Simulation summary

formula  space group  case  method  remark  result
hafnium diboride  P6/mmm, No. 191  V dissolved, Δμi ≤ 0 and vacancy E_f ≥ 0 as the only bounds on the rich limits, no limits from other compounds  optB86b-vdW on r2SCAN geometries  not checked against measurements; may not be converged with the cell's size; this route is in doubt  Q_int (equilibrium, Hf-rich, from the most stable site) 10.34 eV; Q_int (equilibrium, B-rich, from the most stable site) 13.46 eV
hafnium(III) nitride  Fm-3m, No. 225  In dissolved, Δμi ≤ 0 and vacancy E_f ≥ 0 as the only bounds on the rich limits, no limits from other compounds  r²SCAN  not checked against measurements  Q_int (equilibrium, Hf-rich, from the most stable site) 11.67 eV; Q_int (equilibrium, N-rich, from the most stable site) 12.56 eV
molybdenum monophosphide  P-6m2, No. 187  Be dissolved, Δμi ≤ 0 and vacancy E_f ≥ 0 as the only bounds on the rich limits, no limits from other compounds  r²SCAN  not checked against measurements  Q_int (equilibrium, Mo-rich, from the most stable site) 3.06 eV; Q_int (equilibrium, P-rich, from the most stable site) 2.08 eV
ZrSi2  Cmcm  dissolved Mo, rich limits set by the pure elements or spontaneous vacancies, ignoring other compounds  r²SCAN  not checked against measurements  Q_int (equilibrium, Zr-rich, from the most stable site) 3.52 eV; Q_int (equilibrium, Si-rich, from the most stable site) 4.20 eV
IrSi  Pnma  dissolved Rh, rich limits set by the pure elements or spontaneous vacancies, ignoring other compounds  r²SCAN  not checked against measurements  Q_int (equilibrium, Ir-rich, from the most stable site) 3.71 eV; Q_int (equilibrium, Si-rich, from the most stable site) 5.17 eV
NbN  P-6m2  dissolved In, rich limits set by the pure elements or spontaneous vacancies, ignoring other compounds  r²SCAN  not checked against measurements  Q_int (equilibrium, Nb-rich, from the most stable site) 11.78 eV; Q_int (equilibrium, N-rich, from the most stable site) 14.44 eV
niobium disilicide  P6222, No. 180  Sn dissolved, Δμi ≤ 0 and vacancy E_f ≥ 0 as the only bounds on the rich limits, no limits from other compounds  PBEsol on r2SCAN geometries  not checked against measurements  Q_int (equilibrium, Nb-rich, from the most stable site) 6.11 eV; Q_int (equilibrium, Si-rich, from the most stable site) 5.12 eV
CoSi2  Fm-3m  dissolved Cd, rich limits set by the pure elements or spontaneous vacancies, ignoring other compounds  r²SCAN  not checked against measurements  Q_int (equilibrium, Co-rich, from the most stable site) 4.05 eV; Q_int (equilibrium, Si-rich, from the most stable site) 3.55 eV
dipalladium silicide  P-62m, No. 189  Sn dissolved, Δμi ≤ 0 and vacancy E_f ≥ 0 as the only bounds on the rich limits, no limits from other compounds  PBEsol on r2SCAN geometries  not checked against measurements; a lower, disordered structure isn't counted; this route is in doubt  Q_int (equilibrium, Pd-rich, from the most stable site) 5.29 eV; Q_int (equilibrium, Si-rich, from the most stable site) 3.24 eV
V2N  P-31m  dissolved Fe, rich limits set by the pure elements or spontaneous vacancies, ignoring other compounds  optB86b-vdW on r2SCAN geometries  not checked against measurements  Q_int (equilibrium, V-rich, from the most stable site) 3.13 eV; Q_int (equilibrium, N-rich, from the most stable site) 4.77 eV
Ni2Si  Pnma  dissolved Mo, rich limits set by the pure elements or spontaneous vacancies, ignoring other compounds  optB86b-vdW on r2SCAN geometries  not checked against measurements; this route is in doubt  Q_int (equilibrium, Ni-rich, from the most stable site) 4.61 eV; Q_int (equilibrium, Si-rich, from the most stable site) 5.42 eV
tantalum(IV) carbide  Fm-3m, No. 225  In dissolved, Δμi ≤ 0 and vacancy E_f ≥ 0 as the only bounds on the rich limits, no limits from other compounds  PBEsol on r2SCAN geometries  not checked against measurements  Q_int (equilibrium, Ta-rich, from the most stable site) 11.87 eV; Q_int (equilibrium, C-rich, from the most stable site) 12.30 eV